| Compound | Space group | System | Theory | Remark | Result | experiment |
|---|---|---|---|---|---|---|
| La2Si2O7 | C2/m | - | DFT-r2SCAN | - | static dielectric constant ε_0 10.6 | - |
| antiperovskite Er3InC | Pm-3m | - | DFT-PBEsol | not the ground state | calculated density 9.239 g/cm3; average nearest-neighbor distance 2.617 angstrom; a 4.834 angstrom; C-site bond length averaged over the 6 nearest neighbours 2.417 angstrom | a = 4.832 Å (cubic antiperovskite) |
| V3TiCN3 | Pm-3m | - | DFT (LDA) | - | volume 8.6 Å^3/atom | - |
| AsSeCl | P6_3mc | - | DFT (LDA) | without LO-TO splitting | top zone-centre optical mode 294 cm⁻¹ | - |
| GaIn5As4Sb2 | C222 | - | DFT-HSE06 | - | volume 29.5 Å^3/atom | - |
| gamma-indium monoselenide | - | -3% (0001) biaxial strain | r2SCAN+D3(BJ) | - | out-of-plane strain normal to (0001) 2.159 % | - |
| Sn2Pb2Se2TeS | Cm | uniaxially strained by -0.8% along [010] | DFT-HSE06 | - | computed lowest direct bandgap 0.574 eV; strain energy per atom 0.303 meV atom⁻¹; σ_uniaxial (tensile > 0) -0.434 GPa | - |
| MgInTi4C2 | P-6m2 | - | DFT (LDA) | - | D(E) averaged from about 0.2 eV below to about 0.2 eV above E_F 0.609 states/eV per atom | - |